First-principles data

formula	case	functional	remark	²⁷Al Fermi contact coupling A$_{iso}$ [MHz]	²⁷Al anisotropic hyperfine constant b (A∥ = a + 2b) [MHz]
wurtzite AlN	manganese substituting for aluminum (Mn$_{Al}$), charge +2, spin 1, about C3v symmetry, nucleus: Al with 4 N at 1.87 to 1.97 Å, 3.12 Å from the atom with the most spin, mean of 3 alike	HSE06	the isotropic part lacks core polarization	5.60	1.05